Simulation summary

We ran HSE06 on Li at the Si position in 4H-SiC (P6<sub>3</sub>mc) (on the 2a site with 4 C neighbours at a mean 1.88 Å) and found that its distance from the Li atom to its nearest neighbour, C (charge -2) is 2.00 Å, its displacement of the Li atom from the lattice site (charge -2) is 0.11 Å, its distance from the Li atom to its nearest neighbour, C (charge -3) is 2.05 Å and its displacement of the Li atom from the lattice site (charge -3) is 0.01 Å.